With TASK, we obtain for a 2D sheet of Sb₂SSeI₂ (Pm) (1-layer) (remark: doubtful) an ionisation energy of 6.04 eV. Calculations on Bi substituting for Li in ferroelectric LiTaO3 (R3c) (12.5% Bi) with PBEsol (remark: doubtful: the moment doesn't fit the electron count, so bands are partly filled on this k-mesh) yield a net spin magnetic moment per cell of 0.661 Bohr magnetons and a maximum site-projected spin moment of 0.058 Bohr magnetons. With PBEsol, we obtain for TiTaWAl (P4mm) an enthalpy of formation of -0.22 eV per atom. Calculations on the V₇W₂Mo₂ (001) surface (C2/m) (thickness t = 5.7 Å) with r²SCAN yield a mean NN distance of 2.423 Å, a film thickness t from the outermost nuclear positions of 4.594 Å and a minimum distance between any two atoms of 2.313 Å. Calculations on the CuInO₃ (112̄0) surface (R3m) (thickness t = 10.2 Å) with r2SCAN+D4 (remark: doubtful: the cells may differ in a second way, such as a distortion that only some of them made, so their differences needn't come from the stated change) yield an ionisation energy of 6.08 eV. With PBEsol, we obtain for Cs₄Li₃AgTi₂Te₈ (C2) a crystallographic density Dx of 4.663 g/cc, a mean NN distance of 2.912 Å, a unit cell dimension a of 13.02 Å, a cell length b of 13.21 Å, a lattice parameter c of 8.044 Å and a conventional unit cell angle β of 113.9 deg. With HSE06, we obtain for the Zr₂TiIr₂In₃ (010) surface (Amm2) (thickness t = 6.4 Å) (remark: doubtful: it includes the strain energy of another functional's geometry) a surface energy γ of 2.02 J m⁻². Calculations on NiAs-type NbS (P6₃/mmc) with SCAN+rVV10 yield a N(E) within ~0.4 eV of EF of 0.604 states/eV per atom. With PBEsol, we obtain for neutral antisite germanium on the ruthenium sublattice (GeRu) in MgRuCoGe (F4̄3m) (32-site supercell) a N(E) within ~0.4 eV of EF of 0.457 states/eV per atom. With r²SCAN, we obtain for a neutral calcium vacancy (VCa) (4-fold site) in Ca₃Pd₂ (P4/mbm) (Pd-rich environment, 30 atoms per supercell) an energy of formation of 0.46 eV. Calculations on the Fe₆Co₅Ni (101̄0) surface (P3̄m1) (thickness t = 6.9 Å) with PBEsol (remark: doubtful: the result may have an error that comes from the set-up or the analysis) yield a maximum site-projected spin moment of 2.930 Bohr magnetons. Calculations on a neutral aluminum vacancy (VAl) in Li₂TlAlSe₄ (I4̄) (40-site supercell) with r²SCAN yield an average outward relaxation of the first-neighbor shell around the defect of -0.508 Å and a largest displacement of a host atom of 2.522 Å. Calculations on Cd₆SSe₄Te (C2) with SCAN+rVV10 (remark: doubtful: it includes the strain energy of another functional's geometry) yield an enthalpy of formation of -0.64 eV per atom. With HSE06, we obtain for FePSe (P2₁/c) a calculated maximum gap around the Fermi energy of 1.180 eV. Calculations on ordered Hf₁.₅Zr₀.₅CN (R3m) with HSE06 yield a calculated band gap of 0.00 eV. Calculations on a neutral sulfur self-interstitial (Sᵢ) in ordered PbS₀.₁₂₅Se₀.₈₇₅ (Pmmm) (relative to the pure elements, supercell of 32 atoms) with SevenNet-l3i5 (machine-learned potential) yield an energy of formation of 1.31 eV.